Calculated properties

bare Ru(0001), ordered monolayer of the carboxylic acid C7HF5O2 (R-COOH → RCOO* + ½ H2, R = pentafluorophenyl), 2.65 molecules per nm², 1 per cell by optB88-vdW on rev-vdW-DF2 geometries (remark: this kind of calculation missed its lab check; such changes were mostly too negative; noisy by about 0.05 eV) => overlayer-induced change in work function ΔW -0.05 eV
AlI3 adsorbate on the Al termination of Al3Ta(110) with an existing N(CH3)2 adlayer (3.6 N(CH3)2 nm⁻²), 1.4 nm² of surface per periodic cell by rev-vdW-DF2 (remark: the layer rearranges into a higher form than its reference, and a lower one may exist; it may split as it lands) => net atoms-in-molecules (AIM) charge of the adsorbate -0.92 e, change in work function due to adsorption 0.77 eV, ω_max of the adsorbate (harmonic) 294 cm^-1
HfO2(-111) (monoclinic, clean surface), Sn atom (bonded to 4 N, and to 2 O of the surface) of intact adsorbed Sn(NMe2)4, 0.76 nm⁻² coverage by r²SCAN+rVV10 => minimum bond distance r_min(Sn–N) 2.05 Å, maximum bond distance r_max(Sn–N) 2.21 Å, shortest Sn(adsorbate)–O(surface) bond length 2.24 Å, Sn-O bond length to surface (max) 2.41 Å, Δz above the uppermost heavy atom of the adsorbate-free surface 1.7 Å
TiB2 (space group P6/mmm, hexagonal), platinum at the boron position (PtB) by r2SCAN => QTAIM atomic charge q(Pt) -1.83 e, Pt site moment, m(Pt) 0 μB, relaxation volume ΔV_rel 18.5 Å3, minimum Pt-B distance 1.98 Å, minimum Pt-Ti distance 2.50 Å